{"formula": "SiGe5N8", "sg": "Pm", "case": "neutral Ge vacancy (site 3 of 5), 28-atom cell", "xc": "DFT-PBEsol", "theoretical max. energy gap near EF [eV]": 1.698, "theoretical ε(lowest unoccupied) − ε(highest occupied) [eV]": 0.000}
{"formula": "monoclinic AlIn3Ga4Sb8", "sg": "Cm", "xc": "DFT (r2SCAN)", "remark": "doubtful: the gap is so narrow that the bands may be crossed or inverted", "theoretical band-gap energy [eV]": 0.1}
{"formula": "cubic Sr4H7F", "sg": "P-43m", "xc": "PBE+D3(BJ)", "atomic volume [Å3/atom]": 16}
{"formula": "ScGaN2", "sg": "P3m1", "case": "(11-20) surface, 10.1 Å film", "xc": "DFT-PBEsol", "EA [eV]": 2.4}
{"formula": "hexagonal Pd3Ni3GeSi2", "sg": "P-6", "xc": "DFT-PBE", "density of states within about 0.4 eV of the Fermi energy [states/eV per atom]": 0.254}
{"formula": "orthorhombic K2CuAs", "sg": "Cmcm", "xc": "DFT-PBE", "atomic volume [Å3/atom]": 29}
{"formula": "trigonal Zn3SSe2", "sg": "P3m1", "case": "(11-20) face, 8.0 Å slab", "xc": "PET-MAD-S 1.6 (machine-learned potential)", "E_surf [J m-2]": 0.4}
{"formula": "Mg3ZnO4", "sg": "P4/mmm", "case": "(110) surface, 10.7 Å film", "xc": "hybrid DFT (HSE06)", "theoretical band-gap energy [eV]": 3.9}
{"formula": "tetragonal Ga2AlP2As", "sg": "I-4m2", "case": "(100) face, 7.8 Å slab", "xc": "revPBE", "EA [eV]": 4.1}
{"formula": "MnRh2O4", "sg": "I41/amd", "case": "Fe substituting for Mn, 1 in 4", "xc": "DFT (r2SCAN)", "lattice parameter along the a axis [angstrom]": 6.073, "c lattice constant [angstrom]": 8.626, "average of the 4 shortest interatomic distances from the doping site [angstrom]": 2.004, "change in average atomic volume [%]": -0.622}
{"formula": "monoclinic MoReS4", "sg": "Cc", "case": "nanosheet, 1 monolayer", "xc": "rev-vdW-DF2", "work function [eV]": 4.7}
{"formula": "monoclinic Al4N3F3", "sg": "C2", "case": "(100) face, 4.1 Å slab", "xc": "DFT-PBE", "EA [eV]": 4.0}
{"formula": "orthorhombic ordered Ta0.25Nb0.75Al3", "sg": "Pmmm", "case": "germanium substitutional on aluminum (GeAl) (site 6 of 6), x_Ge = 4.17%", "xc": "DFT-PBE", "lattice parameter along the a axis [angstrom]": 3.855, "b lattice parameter [angstrom]": 7.710, "c lattice constant [angstrom]": 8.594, "average of the 12 shortest interatomic distances from the doping site [angstrom]": 2.847, "change in average atomic volume [%]": -0.109}
{"formula": "trigonal MgNi2O3", "sg": "P-3m1", "xc": "SevenNet-0 (machine-learned potential)", "atomic volume [Å3/atom]": 9}
{"formula": "2H-SnS2", "sg": "P-3m1", "case": "nanosheet, N = 2 layers", "xc": "B3LYP", "ionization potential [eV]": 7.5, "experiment": "SnS2 (P-3m1): ionisation energy = 6.54 eV"}
{"formula": "CdSnF6", "sg": "R-3", "case": "neutral Sn vacancy, under +1.2% of biaxial strain in the (0001) plane, 32-atom cell", "xc": "HSE06@PBE", "remark": "doubtful", "theoretical max. energy gap near EF [eV]": 3.494, "total spin magnetic moment of the cell [μB]": 4}
{"formula": "rhombohedral CdP2SnS6", "sg": "R-3", "case": "nanosheet, 1 monolayer", "xc": "rev-vdW-DF2", "E_form [eV atom⁻¹]": -0.4}
{"formula": "HfTiO4", "sg": "P21212", "xc": "hybrid DFT (HSE06)", "theoretical max. energy gap near EF [eV]": 4.246, "theoretical ε(lowest unoccupied) − ε(highest occupied) [eV]": 4.246, "experiment": "HfTiO4 (orthorhombic, Pbcn): optical gap = 3.42 eV (film, annealed, indirect allowed transition, XPS Hf:Ti 0.38:0.62, optical absorption)"}
{"formula": "orthorhombic ordered Sn0.5Ge0.5O2", "sg": "Pnc2", "case": "neutral germanium-site vacancy (VGe), 24-site supercell, all Δμ = 0 relative to the elemental phases", "xc": "MACE-MPA-0 (machine-learned potential)", "ΔEf [eV]": 10.6}
{"formula": "rhombohedral Zn2TiSnO6", "sg": "R3", "xc": "MACE-MPA-0 (machine-learned potential)", "E_form [eV atom⁻¹]": -2.1}
{"formula": "In3GaSe4", "sg": "P3m1", "case": "P substituting for Se (site 1 of 4), 1 in 16", "xc": "PBE+D3(BJ)", "remark": "doubtful", "substitution energy [eV]": 1.7}
{"formula": "Y2ScInN4", "sg": "P4mm", "case": "C substituting for N (next to 4 In, 1 Sc and 1 Y), 1 in 16", "xc": "DFT-PBEsol", "theoretical ε(lowest unoccupied) − ε(highest occupied) [eV]": 0.000}
{"formula": "InAl2As2Sb", "sg": "Imm2", "case": "Pb substituting for Al (next to 4 As), 1 in 10", "xc": "DFT (LDA)", "remark": "doubtful", "total spin magnetic moment of the cell [μB]": 0.000, "largest atomic spin magnetic moment [μB]": 0.000}
{"formula": "hexagonal Ba3N", "sg": "P63/mcm", "case": "calcium substitutional on barium (CaBa), x_Ca = 16.7%", "xc": "DFT-PBE", "density of states within about 0.4 eV of the Fermi energy [states/eV per atom]": 0.867}